Computed values

r²SCAN run on La2Zn4GaAl3 [P-4m2] finished: N(EF) = 0.30 per eV per atom
r²SCAN run on LiScZrS4 [Imma] finished: average electron effective mass = 0.53 m₀
r²SCAN run on MgCd2UO6 [P21/c] finished: V/N = 12.5 Å^3/atom
r²SCAN run on Sr2MgAg2Zn [Ibam] finished: bare Drude plasma energy = 4.39 eV, minimum unscreened plasma energy over polarizations = 2.83 eV, lowest-energy plasmon = 4.61 eV, transparency bandwidth above the plasmon resonance = 0.00 eV, −Re(ε)/Im(ε) at a wavelength of 633 nm = 0.84, solar absorptance of an opaque sample = 26 %
r²SCAN run on AgMnS2 [Cm] finished: silver electric field gradient (Vzz) = -11.6 ×10²¹ V/m², EFG asymmetry parameter η at the Ag site = 0.79, manganese electric field gradient (Vzz) = 0.42 ×10²¹ V/m², EFG asymmetry parameter η at the Mn site = 0.66, size of the Mn NMR quadrupolar coupling CQ = 3.38 MHz, highest ν_NQR(Mn) = 0.947 MHz
r2SCAN+rVV10 shifted to the HSE06 gap run on Ba2Ce3S8 [C2/m] finished: calculated energy difference ΔE (absorption onset minus band gap) = 0.17 eV, direct absorption edge (α = 10 μm⁻¹) = 2.50 eV, optical absorption coefficient for vertical transitions at a wavelength of 589 nm = 0.00 per μm, maximum theoretical PV efficiency for a 0.5-micrometer-thick absorber (direct absorption only) = 13.5 %
r2SCAN+U shifted to the HSE06 gap run on RaCrF6 [C2/m] finished: n(0) = 1.62, optical permittivity ε_opt = 2.64, real refractive index (589 nm) = 1.65, birefringence Δn at long wavelengths = 0.070, birefringence at 589 nm = 0.079, Abbe number (νd) = 33
r²SCAN run on TlAgSe [Pnma] finished: b-axis electron effective mass = 0.19 m₀, conduction-band effective mass along a = 0.28 m₀, electron effective mass me* along the c direction = 0.46 m₀
r²SCAN run on Ca3La3(BO3)5 [P63mc] finished: dE_g/dP = 52.7 meV/GPa, calculated hydrostatic deformation potential of the gap (dE_g/dlnV) = -6.34 eV, calculated direct band gap deformation potential ∂Eg,dir/∂ln V = -6.41 eV, bulk modulus B = 120 GPa
r2SCAN+U run on Mn2Si2O7 [C2/m] finished: ⟨μ_spin(Mn)⟩ including induced moments = 4 Bohr magnetons
r2SCAN+rVV10 run on BaSiP2 [I-42d] finished: dE_g/dP = -89.6 meV/GPa, calculated hydrostatic deformation potential of the gap (dE_g/dlnV) = 4.97 eV, calculated direct band gap deformation potential ∂Eg,dir/∂ln V = 4.97 eV, bulk modulus B = 55.5 GPa
HSE run on NaAgCoBr4 [I-4] finished: calculated bandgap = 3.57 eV
r2SCAN+rVV10 run on Mg4MnTe5 [I-4] finished: conduction-band density-of-states effective mass = 1.7 m₀, CB effective density of states at room temperature = 5.7e+19 cm⁻³, E(next same-spin CB) − E(lowest CB) = 0.00 eV, hole effective mass = 1.7 m₀, m*_DOS,h = 4.4 m₀, effective density of states at the valence band edge at room temperature = 2.3e+20 cm⁻³
r²SCAN run on Mg2IrAl [P63/mmc] finished: shortest Ir–Al bond length = 2.50 Å, shortest Mg–Ir bond length = 2.83 Å
r²SCAN run on BaMg11Zn [C2/m] finished: real part of the dielectric function at 633 nm = -25, ε2 at 633 nm = 17
r²SCAN run on ScMg3Ag4 [P4/mmm] finished: volume-normalized absorption cross section of a small nanosphere in water (400–700 nm) = 20 μm²/μm³, volume-normalized absorption cross section of a small nanosphere in water (700–1350 nm) = 4.7 μm²/μm³
r²SCAN run on Li2SrAg2Sb2 [R-3m], 121Sb Mössbauer spectrum finished: δIS (Sb, rel. to InSb) = 1.60 mm/s, quadrupole coupling eQV_zz at the Sb site = 3.91 mm/s, antimony electric field gradient (Vzz) = -8.91 ×10²¹ V/m², EFG asymmetry parameter η at the Sb site = 0.00
r²SCAN run on ScTi2W [P4/mmm] finished: Sc 3d orbital occupancy per atom = 1.8, barycentre of the filled part of the Sc 3d band referenced to the Fermi energy = -1.12 eV, Ti 3d orbital occupancy per atom = 2.9, barycentre of the filled part of the Ti 3d band referenced to the Fermi energy = -1.38 eV, W 5d orbital occupancy per atom = 5.2, barycentre of the filled part of the W 5d band referenced to the Fermi energy = -1.85 eV
r²SCAN run on Ca2La [Cm] finished: number of interstitial electrons per formula unit = 0.37
r²SCAN run on K4Pa3NpN8 [R-3m], 237Np Mössbauer spectrum finished: δIS (Np, rel. to NpAl2) = -26 mm/s
r2SCAN+U run on Li2MnP4O12 [Pnma] finished: conduction-band density-of-states effective mass = 0.57 m₀, CB effective density of states at room temperature = 1.1e+19 cm⁻³, E(next same-spin CB) − E(lowest CB) = 0.72 eV, hole effective mass = 45 m₀, m*_DOS,h = 15 m₀, effective density of states at the valence band edge at room temperature = 1.4e+21 cm⁻³
r²SCAN run on CaY2Rh3 [P4/mmm] finished: calculated bandgap = 0.00 eV
r2SCAN+rVV10 run on CsRb2PaCl8 [P2/m] finished: average Bader volume of Cs = 39.9 Å³, average Bader volume of Rb = 29.2 Å³, average Bader volume of Pa = 17.6 Å³, average Bader volume of Cl = 34.9 Å³
r2SCAN+rVV10 shifted to the HSE06 gap run on CdS [R3m] finished: n(0) = 2.29, optical permittivity ε_opt = 5.23, real refractive index (589 nm) = 2.49, birefringence Δn at long wavelengths = 0.005, birefringence at 589 nm = 0.000, direct absorption edge (α = 1 μm⁻¹) = 2.22 eV [experiment: CdS (P63mc): electronic permittivity 5.26, size of the birefringence 0.03 (single crystal); CdS (wurtzite, P63mc): refractive index 2.529]